Calculated properties

Calculations on an In atom (bonded to 5 O; 3.43 Å from the defect) at an O vacancy holding one H (charge -1; as H on metal; the missing O was bonded to 2 In and 1 Ga; nearest metals Ga at 1.6 Å, In at 2.3 Å, Ga at 3.3 Å, In at 3.6 Å and In at 3.7 Å) in low-density amorphous InGaZnO4 (4.75 g/cm³) with r2SCAN (remark: such values missed their lab check, which had only other elements; a learned potential made the glass; metals trap two of the electrons, and in HSE06 such forms are almost never as stable as charge +1) yield a C_Q(¹¹⁵In) of 79 MHz and an electric field gradient asymmetry parameter of 0.36.